Within CCSD(T)//ωB97X-D3(BJ), gaseous ZnHCl (name: chlorohydridozinc) (remark: not checked against measurements) is found to have a vertical ionization potential of 11.55 eV, an adiabatic ionization energy of 11.33 eV, an adiabatic electron affinity Eea of 0.21 eV and a vertical detachment energy (VDE) of the anion of 1.32 eV.
gaseous RhHCl2 (name: dichlorohydridorhodium) was studied in PBE0-D3(BJ)//ωB97X-D3(BJ) (remark: not checked against measurements; a ground state's spin is unsure), where its vertical ionization potential equals 9.82 eV, its IP_ad (cation rearranges during geometry optimization) equals 8.87 eV, its VEA equals 3.22 eV and its adiabatic electron affinity Eea equals 3.34 eV.
gaseous TeCl(OMe) (name: chloro(methoxo)tellurium) was studied in B2GP-PLYP-D3(BJ)//ωB97X-D3(BJ) (remark: not checked against measurements), where its vertical ionization potential equals 8.48 eV, its adiabatic ionization energy equals 8.27 eV, its VEA equals 0.39 eV, its adiabatic electron affinity Eea equals 1.95 eV and its vertical detachment energy (VDE) of the anion equals 3.20 eV.
gaseous VO2 (name: vanadium dioxide) was studied in ωB97M-V//ωB97X-D3(BJ) (remark: not checked against measurements; unsure, as CCSD(T) disagrees; the double hybrid and the other functionals disagree), where its vertical ionization potential equals 9.25 eV.